| crystal | space group | case | method | average nearest-neighbor outward relaxation at the defect site [angstrom] | largest atomic shift in the host crystal [angstrom] |
|---|---|---|---|---|---|
| La2Pd2Bi | P4/mbm | neutral Bi-on-Pd antisite, 30-atom cell | r2SCAN | 0.148 | 0.236 |
| Hf<sub>2</sub>Fe<sub>7</sub> | C2/m | neutral vacancy on the hafnium sublattice, 36-atom cell | r2SCAN | -0.033 | 0.142 |
| Pd<sub>2</sub>NiTe<sub>6</sub> | P-31m | neutral vacancy on the palladium sublattice, 27-atom cell | r2SCAN | 0.224 | 0.226 |
| Cs2PdI2Br4 | I4/mmm | neutral Cs vacancy (V_{Cs}), 36-atom simulation cell | r2SCAN | 0.106 | 0.295 |
| ScInGaN3 | P3m1 | neutral Sc vacancy (site 1 of 2), 36-atom cell | r2SCAN | 0.196 | 0.222 |
| Co<sub>2</sub>Ni<sub>3</sub>Cu<sub>2</sub> | I4mm | neutral vacancy on the copper sublattice (next to 8 Cu and 4 Ni), 35-atom cell | r2SCAN | -0.031 | 0.052 |
| Ga<sub>3</sub>Al<sub>2</sub>N<sub>4</sub>P | Cm | neutral phosphorus antisite on the gallium site (site 3 of 3), 30-atom cell | HSE06 | 0.106 | 0.423 |
| MoCo2Al | Fm-3m | neutral Co-on-Mo antisite, 32-atom cell | PBEsol | 0.002 | 0.042 |